DFT results

PBEsol gives WVCN [I-4m2] a volume of 9 Å³ per atom.